{"formula": "Au2O3", "sg": "Fdd2", "xc": "r2SCAN", "average net Bader charge per Au atom [e]": 1.24, "average net Bader charge per O atom [e]": -0.82}
{"formula": "Sc3Ni2Si3 (scandium nickel silicide)", "sg": "Cmcm, #63", "xc": "r2SCAN", "mean ε2 over 800–2500 nm (interband only, no Drude term)": 33}
{"formula": "Sr3Mg2Pd4 intermetallic", "sg": "C2/m, #12", "xc": "r2SCAN", "heat of formation [eV/atom]": -0.59}
{"formula": "AgNiF3 (silver nickel fluoride)", "sg": "Pnma, #62", "xc": "HSE06", "computed direct gap E_g^dir [eV]": 3.90}